DFT results

r²SCAN+D3(BJ) gives a neutral Se vacancy (site 2 of 2) in monoclinic HfSn3S6Se2 (Pm) (24 atoms/cell) a computed E_LUMO − E_HOMO of 0.000 eV.
vdW-DF2 predicts that Hg replacing Ga in tetragonal Mg5GaSn (P4/mmm) (site fraction 1/8) (remark: doubtful) has an average DOS within approximately ±0.4 eV of the Fermi level of 0.288 states/eV per atom.
optPBE-vdW gives a (100) slab of monoclinic PdGeBi (C2/m) (8.8 Å slab) a computed band-gap energy of 0.0 eV.
DFT-PBEsol gives a (11-20) slab of hexagonal CaMg6Y2 (P6/mmm) (13.5 Å slab) an electron work function of 3.8 eV.
DFT-HSE06 predicts that Ga3Al3N5P (Pm) has a computed largest E_g near the Fermi energy of 0.610 eV and a computed E_LUMO − E_HOMO of 0.610 eV.
rev-vdW-DF2 gives Au replacing Nb in cubic Laves phase NbCr2 (site fraction 1/8) an average DOS within approximately ±0.4 eV of the Fermi level of 1.043 states/eV per atom.
r²SCAN+rVV10 predicts that W replacing vanadium in monoclinic LaVO4 (site fraction 1/4) has a substitution energy of 2.6 eV.
WC predicts that the (010) surface of Tl2Se3 (C2/c) (6.3 Å film) has a VBM depth below vacuum of 4.5 eV.
DFT-r2SCAN predicts that Fe replacing Bi in tetragonal La7Bi2SbN2 (I4/mmm) (site fraction 1/4) has an average DOS within approximately ±0.4 eV of the Fermi level of 0.730 states/eV per atom, a spin polarisation of the electronic states near the Fermi level of -4.44 %, a total magnetic moment per cell of 2.881 μ_B and a largest single-site spin moment (m_max) of 3.162 μ_B.
MS1 gives B1 MgSe a cell volume per atom of 21 Å3/atom.
DFT-r2SCAN predicts that a (110) slab of cubic LaPt (Fm-3m) (8.4 Å slab) has a computed band-gap energy of 0.0 eV. When bulk LaPt (Cmcm) is measured, the band gap is 0 eV (a metal, no gap).
GAM gives a (101) film of TaAu (about 12 Å thick ({111} on the underlying cubic axes), with V for the outermost Ta) a net magnetic moment μ of 0.6 Bohr magnetons per atom.
DFT-PBEsol gives SrPb3V2O8 (Amm2) a cell volume per atom of 13 Å3/atom.
DFT-HSE06 gives a neutral Si-on-Au antisite (site 4 of 4) in Ca3Au8Si3 (P-1) (28-atom cell) an average DOS within approximately ±0.4 eV of the Fermi level of 0.292 states/eV per atom.
v2-sregTM gives an atomically thin sheet of trigonal YSiTe3 (P-31m) (1 ML) an E_vac − E_CBM of 4.7 eV.
SevenNet-0 (machine-learned potential) predicts that monoclinic Y2Hf2N3 (C2/m) has a ΔE_f of -1.5 eV atom⁻¹.
DFT-PBEsol predicts that a (110) slab of orthorhombic NiB (Pnma) (7.8 Å slab) has an electron work function of 5.3 eV.
DFT-HSE06 predicts that NaCaInF6 (P3) has a computed band-gap energy of 6.7 eV.
SevenNet-l3i5 (machine-learned potential) gives tetragonal LaPdMnGe2 (I-4m2) a cell volume per atom of 19 Å3/atom.
mBEEF gives a neutral Cs vacancy (16-fold site) in rhombohedral Cs4BeP2 (R-3m) (28 atoms/cell) (remark: doubtful) a total magnetic moment per cell of 0.997 μ_B.
PET-OMat-S (machine-learned potential) gives tetragonal Ti6TaMoCu4 (I4/mmm) a cell volume per atom of 15 Å3/atom.
DFT-r2SCAN predicts that CuCo2Sn2 (Pmma) (remark: doubtful) has a ΔE_f of 0.0 eV atom⁻¹.
PBEsol+D3(BJ) gives orthorhombic CdIn2SnAs2P2 (Fmm2) a computed band-gap energy of 0.2 eV.
PET-OMat-S (machine-learned potential) gives hexagonal La3RuIn (P63/mmc) a lowest zone-center optical phonon frequency (negative if imaginary) of 28.89 cm⁻¹.